At the HSE06 ΔSCF on r²SCAN+rVV10 geometries level, a surface Al atom (bonded to 3 O, and to S of the adsorbate; 0.3 Å above the adsorbate-free surface's top heavy atom) beside intact adsorbed H2S on bare α-Al2O3(0001) (coverage 0.73 per nm²) (remark: its lab check passed, but had no case like this; at best metastable, as a reacted form is lower) shows an Al 2p3/2 binding energy shift relative to the substrate peak of -0.03 eV. According to RPBE ΔSCF on r²SCAN+rVV10 geometries, a surface Al atom (bonded to 6 Ru and 2 Al, and to O of the adsorbate; 0.1 Å above the adsorbate-free surface's top heavy atom) beside intact adsorbed CF3COOH on pristine RuAl (110) facet (coverage 1.00 per nm²) (remark: its lab check passed, but had no case like this) has an Al 2p3/2 binding energy shift relative to the substrate peak of 0.66 eV.